TaMo (space group Pm-3m)
functional: r2SCAN
resistivity at 300 K: 4.7 μΩ cm

delta-Ni$_2$Al$_3$
functional: r2SCAN
resistivity at 300 K: 5.0 μΩ cm

tetragonal NbTaC$_2$ (space group P4/nmm, no. 129), m/n superlattice, m = 2, n = 2
functional: PBEsol
resistivity at 300 K: 17.8 μΩ cm

hexagonal close-packed lutetium
functional: r2SCAN
resistivity at 300 K: 51.3 μΩ cm
experiment: resistivity 60 μΩ cm (hcp, 298 K)

trigonal CV$_2$ (space group P$\bar{3}$m1, no. 164)
functional: PBEsol
resistivity at 300 K: 28.1 μΩ cm

Ta2RuCu (space group I4/mmm)
functional: PBEsol
resistivity at 300 K: 27.5 μΩ cm

cubic copper (Cu) (space group Fm$\bar{3}$m, no. 225)
functional: PBEsol
resistivity at 300 K: 1.7 μΩ cm
experiment: resistivity 1.7 μΩ cm (fcc, bulk)

CrB-type nickel monoboride, -1.2% biaxial strain parallel to (100)
functional: PBEsol
resistivity at 300 K: 9.5 μΩ cm
experiment: unstrained NiB (Cmcm): resistivity 50 μΩ cm (298 K)

rhombohedral TaAlC$_2$ (space group R$\bar{3}$m, no. 166)
functional: PBEsol
resistivity at 300 K: 18.6 μΩ cm

trigonal Al$_2$W$_3$HfC$_2$ (space group P3m1, no. 156)
functional: PBEsol
resistivity at 300 K: 27.9 μΩ cm

B2 AuMg, under uniaxial strain of -0.8% in the [001] direction
functional: PBEsol
resistivity at 300 K: 5.7 μΩ cm

hexagonal MoWTaP$_3$ (space group P$\bar{6}$, no. 174)
functional: r2SCAN
resistivity at 300 K: 20.6 μΩ cm